{"compound": "BaScO2", "space_group": "P4/nmm", "method": "r²SCAN", "formation enthalpy [eV/atom]": -2.92}
{"compound": "CePt3", "space_group": "Pm-3m", "method": "r²SCAN", "density [g/cm^3]": 16.90, "formation energy ΔEcp relative to the most competing phases [meV per atom]": -34, "atomization energy per atom [eV/atom]": 6.26, "density of states at the Fermi energy [per eV per atom]": 0.51}
{"compound": "Cu6Cd6Al5GeS18", "space_group": "P1", "method": "r2SCANh", "formation enthalpy [eV/atom]": -0.85}
{"compound": "KInS2", "space_group": "I4/mcm", "system": "(100)-oriented surface, against: water", "method": "band alignment (HSE06, as a correction to r2SCAN+rVV10)", "HER driving force of conduction-band electrons at pH 7 from HSE06 [eV]": 0.66, "E(O₂/H₂O) − EV (HSE06, pH 7) [eV]": 1.49, "lesser of the available HER and OER overpotentials in neutral water at the HSE06 level [eV]": 0.66}
{"compound": "Pd7BiAs2", "space_group": "I4/mmm", "method": "r²SCAN", "net spin moment [μ_B/atom]": 0.00}
{"compound": "Hf2TaAlC2", "space_group": "P6_3/mmc", "method": "r²SCAN", "formation enthalpy [eV/atom]": -0.81}
{"compound": "Zn3TeO6", "space_group": "R-3", "method": "r²SCAN", "density [g/cm^3]": 6.22, "formation energy ΔEcp relative to the most competing phases [meV per atom]": 30, "atomization energy per atom [eV/atom]": 3.82}
{"compound": "ZnTiN2", "space_group": "Pna21", "system": "Al on Ti's site", "method": "r2SCAN, against HSE06's band edges", "defect donor level below the conduction band edge [eV]": 3.16, "depth ΔE of the deepest defect level from the closer of Ec and Ev [eV]": 0.38, "acceptor transition level relative to the valence band maximum [eV]": 0.38}
{"compound": "GaSbTe2", "space_group": "Pnma", "method": "HSE06", "computed band gap [eV]": 0.84}
{"compound": "ScHf4N5", "space_group": "I4/m", "method": "r²SCAN", "density [g/cm^3]": 11.95, "formation energy ΔEcp relative to the most competing phases [meV per atom]": 10, "atomization energy per atom [eV/atom]": 7.33, "density of states at the Fermi energy [per eV per atom]": 0.27}
{"compound": "In2WO6", "space_group": "P321", "method": "r²SCAN", "self-trapping energy of the electron polaron [eV]": 0.29, "energy of the self-trapped electron level below the conduction band edge [eV]": 0.89}
{"compound": "Hg3CdIn2O4(BO3)2", "space_group": "Pbam", "system": "(201) surface", "method": "r²SCAN", "E_surf [J m⁻²]": 0.66}
{"compound": "ScHfN2", "space_group": "I4_1/amd", "method": "r²SCAN", "shear modulus μ [GPa]": 190, "tensile modulus [GPa]": 454}
{"compound": "TiMoTc", "space_group": "Cmmm", "method": "r²SCAN", "mean formation energy of a set of vacancies [eV]": 2.65}
{"compound": "AlAsO4", "space_group": "P2/c", "system": "(010)-oriented surface", "method": "r²SCAN", "semilocal IP [eV]": 9.20, "semilocal electron affinity χ = E_vac − EC [eV]": 5.75}
{"compound": "NbGeAs", "space_group": "P4/nmm", "method": "r2SCAN+rVV10", "average volume per atom [A^3/atom]": 16.9}